formula; space group; theory; cell volume per atom [Å^3/atom]
La2 S4 Sn1; No. 9; r²SCAN+rVV10; 24.3
F4 Ge1 Pb1; No. 129; r²SCAN+rVV10; 14.4